Simulation summary

Q: What does SevenNet-0 (machine-learned potential) give for orthorhombic Ti3TaNi2 [#42]?
A: The formation energy is -0.3 eV per atom.

Task: estimate the SevenNet-0 (machine-learned potential) result for layered hexagonal MgMoN2.
Answer: formation energy -0.8 eV per atom

Task: estimate the DFT (PBEsol) result for tetragonal ZrTiZnIn [#99].
Answer: formation energy -0.3 eV per atom

Q: What does DFT (PBEsol) give for Pt2AgGa [I4/mmm]?
A: The formation energy is -0.3 eV per atom.

Q: What does rev-vdW-DF2 give for PbCdSe2 [R3m]?
A: The formation energy is -0.4 eV per atom.

Q: What does RPA@r2SCAN give for trigonal BaBeAsH [#156]?
A: The formation energy is -0.8 eV per atom.

Task: estimate the r2SCAN+D3(BJ)-ATM result for tetragonal Na2TlTaSe4 [#121].
Answer: formation energy -1.0 eV per atom

Q: What does PET-OMat-S (machine-learned potential) give for tetragonal IrRh [#141]?
A: The formation energy is 0.0 eV per atom.

Q: What does PET-OMat-S+D3(BJ) (machine-learned potential) give for trigonal Te4As3PI4 [#156]?
A: The formation energy is -0.2 eV per atom.

Q: What does rSCAN give for trigonal Zr2Nb2VN5 [#156] (remark: doubtful: it includes the strain energy of another functional's geometry)?
A: The formation energy is -1.4 eV per atom.

Q: What does r2SCAN meta-GGA give for monoclinic RbKNa2MgZn3P4 [#8]?
A: The formation energy is -0.6 eV per atom.

Q: What does r2SCAN meta-GGA give for tetragonal Ti2SiSb3 [#115]?
A: The formation energy is -0.4 eV per atom.

Task: estimate the HSE06 hybrid DFT result for CaLa2PtO [P4/mmm] (remark: doubtful: it includes the strain energy of another functional's geometry).
Answer: formation energy -1.5 eV per atom

Task: estimate the r2SCAN meta-GGA result for orthorhombic CaS3 (calcium trisulfide) [#41].
Answer: formation energy -1.1 eV per atom

Task: estimate the DFT (PBEsol) result for monoclinic TiGeN2O [#9].
Answer: formation energy -1.2 eV per atom

Task: estimate the PET-OMat-S (machine-learned potential) result for monoclinic CsVCl6 [#12].
Answer: formation energy -1.5 eV per atom

Q: What does DFT (PBEsol) give for tetragonal BeAg2SnTe4 [#121]?
A: The formation energy is -0.1 eV per atom.

Q: What does DFT-LDA give for TlHPbF6 [P1] (remark: doubtful: it includes the strain energy of another functional's geometry)?
A: The formation energy is -2.0 eV per atom.

Q: What does WC give for trigonal Mg2SeTe [#156]?
A: The formation energy is -1.0 eV per atom.

Q: What does DFT (PBEsol) give for trigonal Ti5MoN6 [#164]?
A: The formation energy is -1.7 eV per atom.

Q: What does r2SCAN meta-GGA give for BePbZnCdS4 [I-4]?
A: The formation energy is -0.8 eV per atom.

Task: estimate the r2SCAN meta-GGA result for monoclinic Nb6C5 [#12].
Answer: formation energy -0.8 eV per atom

Q: What does HSE06 hybrid DFT give for Ge3Sn3C2 [Cm]?
A: The formation energy is 0.6 eV per atom.

Task: estimate the DFT (PBEsol) result for trigonal HgMg3SeTe3 [#156].
Answer: formation energy -0.7 eV per atom